Calculated properties

When monoclinic V(SeO3)2 (space group P21/c) (600 K) is calculated with r2SCAN+U, the wavenumber below which vibrational modes carry 50% of the heat current is 49 cm^-1 and the wavenumber below which vibrational modes carry 90% of the heat current is 235 cm^-1. When FeP4 (space group C2221) (at 600 K) is calculated with DFT (r2SCAN), the wavenumber below which vibrational modes carry 50% of the heat current is 146 cm^-1 and the wavenumber below which vibrational modes carry 90% of the heat current is 255 cm^-1. When orthorhombic Sc4BCl6 (space group Pbam) (600 K) is calculated with DFT (r2SCAN), the wavenumber below which vibrational modes carry 50% of the heat current is 65 cm^-1 and the wavenumber below which vibrational modes carry 90% of the heat current is 164 cm^-1. We ran DFT (r2SCAN) on L12 Mn3Ir (space group Pm-3m) (at 300 K) (remark: These force constants put the top of the spectrum at 283 cm⁻¹, where frozen waves give 303, so the fit is doubtful) and found that its wavenumber below which vibrational modes carry 50% of the heat current is 94 cm^-1 and its wavenumber below which vibrational modes carry 90% of the heat current is 210 cm^-1.